rev-vdW-DF2 predicts that the band of the N-H stretch of weakly hydrogen-bonded NH bonded to two Si (3 modes per cell) at the reacting site before the step N-H* + HfCl4 → N-HfCl3* + HCl on β-Si3N4(0001) with 6.0 NH2 and 6.0 NH per nm² (1.5 nm² cell) (remark: such values missed their lab check in r2SCAN+rVV10) has a harmonic wavenumber (intensity-weighted mean) of 3260 cm-1.
HSE06 gives a zinc interstitial defect (Zn_i) in Ge (at the measured lattice, charge +1, spin 1/2, about Td symmetry, nucleus: Ge with 4 Ge at 2.45 to 2.51 Å and 1 Zn at 2.87 Å, 2.87 Å from the atom with the most spin, mean of 6 alike) (remark: probably depends on the cell's size) a net spin on the atom (in its Voronoi cell) of 0.010 electrons, a net s spin on the atom (in its PAW sphere) of 0.003 electrons and a net d spin on the atom (in its PAW sphere) of 0.003 electrons.
r2SCAN+rVV10 predicts that CH4 on GaAs(110) with every top Ga capped by one OH and every top As capped by one H (molecular adsorption, coverage 0.74 nm⁻²) (remark: the surface is metastable, as it has a lower form) has a deformation energy of the surface of 0.01 eV, a deformation energy of the adsorbate of 0.00 eV, an interaction energy of the deformed adsorbate and surface of -0.16 eV, a nonlocal dispersion term of the adsorption energy of -0.09 eV, a zero-point energy change on adsorption of 0.03 eV and a highest harmonic wavenumber of the adsorbate of 3139 cm-1.
r2SCAN+rVV10//rev-vdW-DF2 gives SiHCl2 on Co/Si-terminated CoSi(100) with 13.7 preadsorbed Si atoms per nm² (slab area 1.17 × 10⁻¹⁴ cm² per cell) (remark: the same calculation in rev-vdW-DF2 missed its lab check on clean surfaces; the slab's lower magnetic state isn't used) a formation energy (against HCl(g), SiH4(g) and H2(g)) of -2.56 eV and a change in adsorption energy from the clean surface (positive if weaker) of 0.85 eV.
RPBE gives W [Pm-3n] (A15 crystal, stretched in the [100] direction, cell otherwise free to relax) a true tensile stress (at 1% tensile strain) of 5.06 GPa, a true tensile stress (at 2.5% tensile strain) of 11.9 GPa, a true tensile stress (at 5% tensile strain) of 21.5 GPa, a true tensile stress (at 7.5% tensile strain) of 28.9 GPa, a true tensile stress (at 10% tensile strain) of 33.9 GPa and a true tensile stress (at 12.5% tensile strain) of 36.7 GPa.
HSE06 gives a complex of a hafnium dopant on a gallium site and an iron dopant on a gallium site (Hf_Ga–Fe_Ga) in monoclinic Ga2O3 (charge +1, spin 5/2, on the Ga site with 6 O at a mean 2.00 Å and the Ga site with 6 O at a mean 2.00 Å, about C1 symmetry, nucleus: O with 3 Ga at 1.87 to 2.09 Å and 1 Fe at 2.05 Å, 2.05 Å from the atom with the most spin) an isotropic ¹⁷O hyperfine coupling a of -10.6 MHz, an axial ¹⁷O hyperfine coupling b (A∥ = a + 2b) of -2.90 MHz, a quadrupole coupling eQVzz/h of ¹⁷O of -2.55 MHz, a field-gradient asymmetry η of 0.29, a net spin on the atom (in its Voronoi cell) of 0.090 electrons and a net s spin on the atom (in its PAW sphere) of 0.006 electrons.
HSE06 on r2SCAN geometries predicts that an In atom (with a share of the trapped electrons; neighbours O at 2.16, 2.18, 2.19 and 2.27 Å; nearest metal In at 2.83 Å; 2.3 Å from the defect) at an O vacancy holding one H (charge -1; as H on metal; the missing O was bonded to 3 In and 1 Zn; nearest metals In at 1.9 Å, Zn at 2.2 Å, In at 2.3 Å, In at 2.5 Å and Ga at 3.2 Å) in amorphous oxide with a metal composition of In:Ga:Zn = 4:1:1 (remark: such values missed their lab check, which had only other elements; a learned potential made the glass; it may ionize in a larger cell; metals trap two of the electrons, and in HSE06 such forms are almost never as stable as charge +1) has a quadrupole coupling C_Q of ¹¹⁵In of -274 MHz and a field-gradient asymmetry η of 0.81.
r²SCAN gives a Ga atom (bonded to 5 O at 1.86 to 2.14 Å) in amorphous In-Ga oxide (In:Ga = 1:2) (defect-free, quenched sample 5) (remark: such values missed their lab check; a learned potential made the glass; the sign means little, as η is near 1) a quadrupole coupling C_Q of ⁷¹Ga of 20.6 MHz and a field-gradient asymmetry η of 0.92.
r2SCAN+rVV10 predicts that a shorted capacitor of wurtzite AlN (0001) between Pt(111) electrodes (8 cation planes thick, fcc Pt strained to fit the film, abrupt single-domain model, with 2/3 N added for each outermost cation at its top interface, polarized toward the top interface, planes counted from the interface that the polarization points away from) (remark: not checked against measurements; an electrode reconstructed) has a mean cation Bader charge in cation plane 7 of 2.40 e and a mean cation Bader charge in cation plane 8 of 2.38 e.
HSE06 on r2SCAN geometries predicts that the nearest metal to an H on metal at interstitial H (charge -1) in amorphous indium gallium oxide with an atomic In:Ga ratio of 2:1 (remark: such values missed their lab check; a learned potential made the glass; some sites aren't minima in HSE06; some sites include a lasting rearrangement of the glass; most sites probably have a lower form) has a size of the quadrupole coupling C_Q of ⁷¹Ga (mean over 11 sites where that is Ga) of 17.5 MHz, a size of the quadrupole coupling C_Q of ⁷¹Ga (lowest of 11 sites where that is Ga) of 7.8 MHz, a size of the quadrupole coupling C_Q of ⁷¹Ga (highest of 11 sites where that is Ga) of 29.8 MHz, a scatter (1σ) of the size of the quadrupole coupling C_Q of ⁷¹Ga (over 11 sites where that is Ga) of 7.9 MHz, a size of the quadrupole coupling C_Q of ⁷¹Ga (mean over the 5 sites where it's bonded to 3 O and 1 H) of 21.7 MHz and a size of the quadrupole coupling C_Q of ⁷¹Ga (mean over the 5 sites where it's bonded to 4 O and 1 H) of 14.3 MHz.
r2SCAN molecular dynamics predicts that the recoil ejection of HfF from the surface of rearranged form of amorphous HfO2 with F, then modified (O replaced by 2 F: 1.7 per nm²) (outward normal recoil of the entire HfF group, E = 18.64 eV (5 Hf-O + 2 Hf-F bonds to the substrate, Hf depth 3.35 Å from the topmost atom), 1.19 nm² lateral cell, 0 K, 1 trajectory, ejected fragment = kicked atoms + ligands carried along − any that split off) (remark: may be off, as the trajectory didn't conserve energy well; a learned potential made the glass) has a force pulling the departing fragment back (at 119.86 fs) of 2.84 eV/Å, a force pulling the departing fragment back (at 146.58 fs) of -0.86 eV/Å, a force pulling the departing fragment back (at 176.03 fs) of 1.26 eV/Å, a force pulling the departing fragment back (at 203.44 fs) of 0.46 eV/Å, a force pulling the departing fragment back (at 235.34 fs) of 0.44 eV/Å and a force pulling the departing fragment back (at 267.12 fs) of -2.46 eV/Å.
PBE0-D3(BJ)/SMD//B3LYP-D4 gives OH⁻-induced Si-O bond cleavage of the Si(CF3)(OH)2-OSiH3 cluster (low-k film or silane monolayer model) in aqueous solution (explicit solvation by 3 further H2O, 1 mol dm⁻³ etchant, by an associative mechanism) (remark: this method missed its lab check) a Gibbs energy of the reactant complex relative to the separated reactants (25 °C) of -34.7 kJ/mol, a Gibbs energy of the first transition state relative to the separated reactants (Si-O forms and 2 H transfers, 25 °C) of 17.7 kJ/mol, a Gibbs energy of the intermediate relative to the separated reactants (adduct, 25 °C) of -37.1 kJ/mol, a Gibbs energy of the second transition state relative to the separated reactants (Si-O breaks, 25 °C) of 4.2 kJ/mol and a Gibbs energy of the product complex relative to the separated reactants (25 °C) of -28.7 kJ/mol.